Calculated properties

1. Cd5MgSeTe5 (Pm), P-for-Se substitution (P_Se), 1/4 substitution: DFT (LDA) (remark: doubtful: it includes the strain energy of another functional's geometry) substitutional energy 1.93 eV
2. WTi2Cr2C5 (R-3m), Mo-for-W substitution (Mo_W), 1/4 substitution: DFT-r2SCAN substitutional energy -0.11 eV
3. ZnPd4Mn3 (I4/mmm), Ga-for-Zn substitution (Ga_Zn), 1/4 substitution: DFT-r2SCAN substitutional energy -0.24 eV
4. fergusonite YNbO4 (C2/c), Na substituting for Nb, 1 in 4: DFT-HSE06 substitutional energy 12.73 eV
5. Cu4ScLa (Cmmm), Co-for-Cu substitution (Co_Cu), 1/16 substitution: DFT-HSE06 substitutional energy 0.98 eV
6. TaCr2 (Fd-3m), Co substituting for Ta, 1 in 8: MACE-MPA-0 (machine-learned potential) substitutional energy 1.59 eV
7. SnGaBaH (P3m1), Bi-for-Sn substitution (Bi_Sn), 1/9 substitution: DFT-PBEsol (remark: doubtful) substitutional energy 0.19 eV
8. Ca2Ga2O5 (Ima2), Zr substituting for Ga (4-fold site), 1 in 8: DFT-HSE06 substitutional energy -0.88 eV
9. HgCu2GeSe2Te2 (C2), Au-for-Hg substitution (Au_Hg), 1/4 substitution: PET-OMAD-S (machine-learned potential) substitutional energy 0.44 eV
10. Ga2AsSb (Cm), Pb substituting for Ga (site 4 of 8), 1 in 24: DFT-HSE06 (remark: doubtful) substitutional energy 1.72 eV
11. Bi3TiBa (P63/mmc), Rb-for-Ba substitution (Rb_Ba), 1/6 substitution: r2SCAN+rVV10 (remark: doubtful: it includes the strain energy of another functional's geometry) substitutional energy 1.58 eV
12. Zr4Sc (C2/m), Nb-for-Zr substitution (Nb_Zr), 1/24 substitution: DFT-r2SCAN substitutional energy 0.45 eV
13. GaFe4Sc (F-43m), Nb-for-Sc substitution (Nb_Sc), 1/4 substitution: DFT-r2SCAN substitutional energy 0.33 eV
14. LaCoC2 (Cc), Ni substituting for Co, 1 in 8: DFT-r2SCAN substitutional energy -0.23 eV
15. CdI2-type HfTe2, Ca-for-Hf substitution (Ca_Hf), 1/9 substitution: vdW-DF-C09 (remark: doubtful: it includes the strain energy of another functional's geometry) substitutional energy -0.24 eV
16. Sr2PtH4 (I4/mmm), Rh substituting for Pt, 1 in 5: r2SCAN+rVV10 substitutional energy 1.98 eV
17. SnInAu (P63mc), Li-for-Au substitution (Li_Au), 1/8 substitution: MS-B86bl (remark: doubtful: it includes the strain energy of another functional's geometry) substitutional energy -0.05 eV
18. GaNbZr (I4/mmm), Al-for-Ga substitution (Al_Ga), 1/10 substitution: MACE-MPA-0 (machine-learned potential) substitutional energy 0.45 eV
19. Hf3Si2 (P4/mbm), Ga-for-Si substitution (Ga_Si), 1/12 substitution: SevenNet-0 (machine-learned potential) substitutional energy 0.91 eV
20. chalcopyrite-type ZnSiP2, Co-for-Zn substitution (Co_Zn), 1/8 substitution: DFT-HSE06 (remark: doubtful: it includes the strain energy of another functional's geometry) substitutional energy 0.10 eV
21. Co2CaSiP (I4mm), Fe-for-Co substitution (Fe_Co), 1/10 substitution: optPBE-vdW (remark: doubtful: it includes the strain energy of another functional's geometry) substitutional energy 0.07 eV
22. MnFrCl3 (P63/mmc), Bi-for-Mn substitution (Bi_Mn), 1/6 substitution: BEEF-vdW (remark: doubtful: it includes the strain energy of another functional's geometry) substitutional energy 2.32 eV
23. Al2IrHf (Cmcm), Ni-for-Ir substitution (Ni_Ir), 1/8 substitution: MACE-MPA-0 (machine-learned potential) substitutional energy 0.63 eV
24. chalcopyrite CuBS2, Bi-for-Cu substitution (Bi_Cu), 1/8 substitution: DFT-HSE06 (remark: doubtful: it includes the strain energy of another functional's geometry) substitutional energy 6.23 eV
25. ordered GeS0.5Se0.5 (P3m1), As-for-S substitution (As_S) (site 1 of 3), 1/12 substitution: DFT-r2SCAN (remark: doubtful: it includes the strain energy of another functional's geometry) substitutional energy 0.62 eV
26. SnPb3S4 (Cmmm), In-for-Pb substitution (In_Pb) (site 2 of 2), 1/12 substitution: DFT-PBEsol substitutional energy 0.44 eV
27. TaBaSe3 (P63/mmc), Sr-for-Ba substitution (Sr_Ba), 1/6 substitution: AM05 (remark: doubtful: it includes the strain energy of another functional's geometry) substitutional energy 0.63 eV
28. Ga7Te10 (R32), Mo-for-Te substitution (Mo_Te) (site 2 of 5), 1/20 substitution: DFT-PBEsol substitutional energy 4.36 eV
29. NiIrGe2Si2 (R-3m), Al-for-Ge substitution (Al_Ge), 1/8 substitution: DFT-PBEsol substitutional energy -0.77 eV
30. AlGa7N5As3 (P3m1), Pb-for-Ga substitution (Pb_Ga) (next to 1 N), 1/14 substitution: DFT-PBEsol (remark: doubtful: the cell isn't fully relaxed) substitutional energy 3.37 eV
31. Sc4C3 (I-43d), La-for-Sc substitution (La_Sc), 1/16 substitution: DFT-HSE06 (remark: doubtful: it includes the strain energy of another functional's geometry) substitutional energy 2.32 eV
32. α-Co (P63/mmc), Hf on a lattice site (Hf_Co), 1/36 substitution: DFT-PBEsol substitutional energy -0.06 eV